Simulation summary

gas-phase dissociative ionization e⁻ + MoO2(acac) → MoO2 + acac⁺ (rearranged) + 2 e⁻, acac: acetylacetonato by B2GP-PLYP-D3(BJ)//ωB97X-D3(BJ) (remark: not checked against measurements) -> thermochemical threshold Eth(0 K) 13.69 eV
SiOCH, modeled as methylated amorphous SiO2 with 2.8 Si-CH3 and 1.4 OH per nm², trimethylaluminium adsorbed, 1.45 nm² cell, gas at 10 Pa by transition-state theory on ωB97M-V//r2SCAN+rVV10 (remark: not checked against measurements; one patch of a glass that a learned potential made; the slab may have a lower form) -> log10 of the fractional coverage of physisorbed or chemisorbed intact molecules in equilibrium with the gas at 250 °C, not counting reactions -4.9
missing O atom near the interface of amorphous HfO2 with amorphous In3GaZn2O8, 2.0 Å into the amorphous HfO2 from interface 1, at a site bonded to 2 Hf + 1 Zn by TASK (remark: one site in one model; shallow levels aren't counted; a lower structure may be missing) -> charge state stable throughout the band gap of amorphous In3GaZn2O8 2 e
Si(100)-(2×1), with one H on each dimer atom, band of the Si-H stretch of SiH bonded to three Si (one mode per cell) at the reacting site after the step Si-H* + HfBr4 → Si-HfBr3* + HBr, 1.2 nm² cell by r2SCAN+rVV10 (remark: not checked against measurements; this method's intensities are noisy on Si and Ge, and weak ones by twofold or more; the product may have lower forms) -> infrared intensity per cell for polarization perpendicular to the surface 6.7 km/mol
In segregated at the Σ7 (21-30)[0001] symmetric tilt grain boundary in hcp Ru, one solute atom per 0.61 nm² by RPBE (remark: only its sign in r2SCAN was checked against measurements; the host has moments that may be an artifact) -> Rice-Wang change in work of separation per solute atom, solute at its most stable site on either fracture surface (negative if embrittling) -1.08 eV
gaseous CH3Cl, name: chloromethane by ωB97M-V//ωB97X-D3(BJ) -> Cl 3p character of the orbital vacated on vertical ionization 88 %, H 1s character of the orbital vacated on vertical ionization 8 %, hole-orbital RMS radius (vertical ionisation) 1.3 Å
gas-phase oxidative addition Ir(MeCp) + HCl → IrH(MeCp)Cl by CCSD(T)//ωB97X-D3(BJ) (remark: the same calculation in ωB97M-V missed its lab check on transition metals' reaction enthalpies; strong spin-orbit coupling is left out) -> enthalpy change of the reaction at 298 K -360.3 kJ mol⁻¹
amorphous indium-zinc oxide (1:2 In:Zn), metal with a share of the trapped electrons at interstitial H (charge -1; with two electrons trapped on metals) by r2SCAN ΔSCF (remark: not checked against measurements; a learned potential made the glass; without the cell's charged background, about 0.2 eV higher per unit of positive charge; most sites may ionize in a larger cell; some sites include a lasting rearrangement of the glass; most sites are probably less stable than at charge +1) -> ΔEB(In 3d) relative to the In average in the defect-free film (mean of 9 sites where the atom is In) -0.20 eV, lowest shift in In 3d core-electron binding energy (ΔCEBE) among 9 indium sites, measured from the indium mean in the defect-free film -0.53 eV, In 3d core-level binding energy shift relative to the In average in the defect-free film (maximum over 9 sites where the atom is In) 0.26 eV